Simulation summary

r2SCAN meta-GGA predicts that an isolated Pb solute atom in Co4Fe3Ge2 in P-3m1 has a ΔH_sol(Pb on Ge site) of 2.41 eV, an E_sol(Pb_Ge) at the solubility limit of 2.41 eV and a Pb_Ge defect relaxation volume ΔV_rel of 10.4 Å^3.